Ru(MeCp)2/HCOOH thermal ALD of Ru on Ru(0001), doses: 10 Pa for 2 s then 100 Pa for 10 s, with 5 s purges by a mean-field microkinetic model on rev-vdW-DF2 (worse than guessing on published processes) (remark: this model missed its lab check; the model has no sink for the precursor's carbon, so any that stays limits growth; no growth of Ru, with solid C favoured; that may be false, as this functional puts deposition too far uphill) => net number of Ru atoms deposited per unit area per cycle at 100 °C 0.00 atoms/nm², net number of Ru atoms deposited per unit area per cycle at 200 °C 0.00 atoms/nm², net number of Ru atoms deposited per unit area per cycle at 300 °C 0.00 atoms/nm²